We ran r2SCAN meta-GGA on the Zr/AlGaSb2(001) interface and found that its interfacial energy is -0.56 J m⁻².
When Ni2Si on β-Ga2O3(100) is calculated with r²SCAN with HSE06 band edges (remark: this method failed its lab check), the Schottky barrier height for electrons is 0.32 eV and the Schottky barrier height for holes is 3.87 eV.
When Cmcm TiSi2(021) on Pnma LaCrO3(001) is calculated with r²SCAN+rVV10 (remark: this method failed a lab check: work of separation), the interfacial work of separation is 1.61 J m⁻².
We ran r²SCAN+rVV10 with HSE06 band edges on Pnnm OsP2(001) grown on I41/amd TiO2(101) and found that its valence band step from TiO2 to OsP2 is 2.95 eV and its conduction band step from TiO2 to OsP2 is 0.73 eV.
We ran r²SCAN+rVV10 on the Sr(111)–diamond-type C(110) interface and found that its interfacial distance is 2.01 Å.
We ran r²SCAN+rVV10 with HSE06 band edges on Fm-3m CaS(100) grown on F-43m AlP(110) and found that its valence band step from AlP to CaS is -0.41 eV and its conduction band step from AlP to CaS is 0.72 eV.
We ran r²SCAN+rVV10 on I-42d MgGeP2(110) on F-43m CdTe(100) and found that its interfacial work of separation is 0.46 J m⁻², its minimum distance across the interface d_min is 2.52 Å and its potential step due to the interface dipole is 0.15 eV.
When C2/m Nb2Se(001) deposited on R-3m NaLuS2(10-14) is calculated with r²SCAN+rVV10 with HSE06 band edges (remark: this method failed a lab check: a barrier's change between two metals on one substrate), the Schottky barrier height for electrons is 1.11 eV and the Schottky barrier height for holes is 2.14 eV.
When V on ZnSe(001) is calculated with r2SCAN meta-GGA, the interfacial energy is 0.52 J m⁻².
We ran r²SCAN+rVV10 on Pa-3 MgSe2(100) on Fm-3m SnTe(100) and found that its interfacial work of separation is 0.56 J m⁻², its minimum distance across the interface d_min is 2.88 Å and its potential step due to the interface dipole is 0.20 eV.
We ran r²SCAN+rVV10 with HSE06 band edges on monolayer SnS on TiS2 (remark: this method failed a lab check: a barrier's change between two contacts, against spectra) and found that its Schottky barrier height for electrons is 1.908 eV and its Schottky barrier height for holes is 0.23 eV.
We ran r2SCAN meta-GGA on the TaGe2/InGaAs2(110) interface and found that its interfacial energy is 1.00 J m⁻².
We ran r²SCAN+rVV10 on I-42m Zr3GeO8(001) on Fm-3m Ni(100) (remark: this method missed its lab check) and found that its film electronic permittivity (out-of-plane) is 4.56.
We ran r²SCAN+rVV10 on W(110) on TiSi-ended Ti5Si3(0001) (Mn5Si3 structure) and found that its interfacial work of separation is 4.73 J m⁻², its work of adhesion (limited to the metal's work of cohesion) is 4.73 J m⁻², its Young contact angle θY is 78 ° and its interfacial distance is 1.94 Å.
When the Ru3Ga/a-ZrO2 interface is calculated with r²SCAN with HSE06 band edges (remark: a learned potential made the glass; doubtful), the Schottky barrier height for holes is 3.563 eV.
We ran r²SCAN with hybrid band edges on the a-Ba0.6Ca0.4O/GaN heterojunction (remark: a learned potential made the glass; this method failed a lab check: barrier for electrons) and found that its electron injection barrier is 1.447 eV.